monoclinic TiMo$_{3}$W$_{2}$PtAl (Pm) | EAM (force field) | volume: 16.5 Å³ per atom
trigonal In$_{4}$NP$_{2}$Sb (P3m1), P3m1 site ordering, fraction of unlike pairs = 40% | LDA | density of states within about 0.4 eV of the Fermi level: 0.124 states/eV per atom